Simulation summary

crystal, system, method, Wiberg bond order between the central Si and the leaving Cl, IAO net charge q(Si) of the central atom [e], q_IAO(leaving Cl) [e], Wiberg index for the partially formed Si-F bond
first transition state in the aqueous cleavage of the Si-Cl bond of Si(SiH3)3-Cl (a cluster model of silicon after a halogen's etch) by HF2⁻, "2 further explicit waters, etchant at 1 mol/L, associative path; at this point: Si-F forms", ωB97M-V/SMD//B3LYP-D4, 0.61, 0.30, -0.52, 0.19